With DFT (r2SCAN), we obtain for a complex of Mg replacing Ga and O replacing As in zinc-blende gallium monoarsenide (space group F-43m, no. 216) (charge 0, Cs symmetry, local vibrational mode: the highest of 4, shared by the defect's Mg and O) an isotope shift of the harmonic wavenumber (¹⁸O in place of ¹⁶O at the defect's O) of -21.0 cm-1 and an isotope shift of the harmonic wavenumber (²⁶Mg in place of ²⁴Mg at the defect's Mg) of -3.5 cm-1.

Calculations on a complex of S replacing N and Sc replacing Ga in wurtzite gallium mononitride (charge +1, C3v symmetry, local vibrational mode: the highest of 2, 2-fold degenerate, in a phonon gap) with DFT (r2SCAN) (remark: its lab check passed, but had no case like this) yield an isotope shift of the harmonic wavenumber (³⁴S in place of ³²S at the defect's S) of -8.8 cm-1.

With DFT (r2SCAN), we obtain for a complex of C replacing O and Sr replacing Hf in orthorhombic hafnium(IV) oxide (HfO₂) (space group Pca2₁, no. 29) (charge -2, at a 4-fold site of O, C1 symmetry, local vibrational mode: the only one, an asymmetric Hf-C-Hf stretch) (remark: its lab check passed, but had no case like this) an isotope shift of the harmonic wavenumber (¹³C in place of ¹²C at the defect's C) of -30.7 cm-1.

With DFT (r2SCAN), we obtain for a complex of N replacing O and the Sc vacancy in bixbyite scandium sesquioxide (charge +4, C1 symmetry, local vibrational mode: the 4th highest of 5 found about its light atoms) (remark: its lab check passed, but had no case like this) an isotope shift of the harmonic wavenumber (¹⁵N in place of ¹⁴N at the defect's N) of -14.5 cm-1.

Calculations on a complex of a B substitutional and an interstitial Cr atom in c-elemental silicon (charge +1, Cs but nearly C3v symmetry, local vibrational mode: the 2nd highest of 2) with DFT (r2SCAN) (remark: a nearby empty level may soften the modes too much) yield an isotope shift of the harmonic wavenumber (¹⁰B in place of ¹¹B at the defect's B) of 16.5 cm-1.

Calculations on a complex of Mg replacing Si and an interstitial O atom in 4H-carborundum (space group P6₃mc, no. 186) (4H polytype, charge -1, Cs symmetry, local vibrational mode: the 2nd highest of 2, mostly of atoms other than the defect's O) with DFT (r2SCAN) yield an isotope shift of the harmonic wavenumber (¹³C in place of ¹²C at a C 1.36 Å from the defect's O) of -29.7 cm-1.

With DFT (r2SCAN), we obtain for S replacing O in wurtzite zinc monoxide (charge 0, C3v symmetry, local vibrational mode: the 2nd highest of 2, mainly a stretch of Zn-S, in a phonon gap) (remark: its lab check passed, but had no case like this) an isotope shift of the harmonic wavenumber (³⁴S in place of ³²S at the defect's S) of -6.9 cm-1.

Calculations on C on S's site next to a vacancy of W in 2H-WS2 (space group P63/mmc) (2H polytype, at the measured lattice, charge 0, C1 symmetry, local vibrational mode: the highest of 6) with DFT (r2SCAN) yield an isotope shift of the harmonic wavenumber (¹³C in place of ¹²C at the defect's C) of -27.6 cm-1.

Calculations on In on Sn's site next to N on O's site in rutile SnO2 (space group P42/mnm) (charge +4, C1 symmetry, local vibrational mode: the 2nd highest of 4, mainly a stretch of O-N) with DFT (r2SCAN) (remark: its lab check passed, but had no case like this) yield an isotope shift of the harmonic wavenumber (¹⁵N in place of ¹⁴N at the defect's N) of -25.2 cm-1 and an isotope shift of the harmonic wavenumber (¹⁸O in place of ¹⁶O at an O 1.28 Å from the defect's N) of -18.9 cm-1.

Calculations on a complex of Mg replacing Ga and O replacing P in zinc-blende gallium monophosphide (space group F-43m, no. 216) (charge -1, Cs symmetry, local vibrational mode: the highest of 3, shared by the defect's O and Mg) with DFT (r2SCAN) yield an isotope shift of the harmonic wavenumber (¹⁸O in place of ¹⁶O at the defect's O) of -20.7 cm-1 and an isotope shift of the harmonic wavenumber (²⁶Mg in place of ²⁴Mg at the defect's Mg) of -4.2 cm-1.

With DFT (r2SCAN), we obtain for O replacing As in zinc-blende aluminium arsenide (space group F-43m, no. 216) (charge +1, C3v symmetry, local vibrational mode: the 5th highest of 5, 2-fold degenerate, in a phonon gap) (remark: its lab check passed, but had no case like this; the structure may be metastable in r2SCAN) an isotope shift of the harmonic wavenumber (¹⁸O in place of ¹⁶O at the defect's O) of -1.9 cm-1.

Calculations on Be on B's site next to interstitial H in cubic BAs (space group F-43m) (charge 0, Cs symmetry, local vibrational mode: the 3rd highest of 5) with DFT (r2SCAN) (remark: may lie within the host's longitudinal optical band) yield an isotope shift of the harmonic wavenumber (D in place of the defect's H) of -5.0 cm-1 and a harmonic H/D wavenumber ratio (D in place of the defect's H) of 1.007.

Calculations on a complex of B replacing Si and Sb replacing Si in zinc-blende SiGe (space group F-43m, no. 216) (an ordered alloy, charge 0, Cs symmetry, local vibrational mode: the highest of 3) with DFT (r2SCAN) yield an isotope shift of the harmonic wavenumber (¹⁰B in place of ¹¹B at the defect's B) of 25.3 cm-1.

With DFT (r2SCAN), we obtain for a complex of an O interstitial and an O interstitial in hexagonal lanthanum sesquioxide (charge -2, at a 6-fold site of O, C1 symmetry, local vibrational mode: the highest of 6, mainly a stretch of O-O) (remark: its lab check passed, but had no case like this) an isotope shift of the harmonic wavenumber (¹⁸O in place of ¹⁶O at both of the defect's O) of -25.5 cm-1 and an isotope shift of the harmonic wavenumber (¹⁸O in place of ¹⁶O at an O 1.46 Å from the defect's O) of -26.4 cm-1.

With DFT (r2SCAN), we obtain for Li replacing In in zinc-blende indium monophosphide (space group F-43m, no. 216) (charge -2, Td symmetry, local vibrational mode: the 3rd highest of 3, 3-fold degenerate, in a phonon gap) (remark: its lab check passed, but had no case like this) an isotope shift of the harmonic wavenumber (⁶Li in place of ⁷Li at the defect's Li) of 2.2 cm-1.

With DFT (r2SCAN), we obtain for C on O's site next to Ca on Zr's site in monoclinic ZrO2 (space group P21/c) (charge -1, at a 3-fold site of O, C1 symmetry, local vibrational mode: the only one, mainly a stretch of O-C) (remark: its lab check passed, but had no case like this) an isotope shift of the harmonic wavenumber (¹³C in place of ¹²C at the defect's C) of -23.8 cm-1 and an isotope shift of the harmonic wavenumber (¹⁸O in place of ¹⁶O at an O 1.44 Å from the defect's C) of -14.7 cm-1.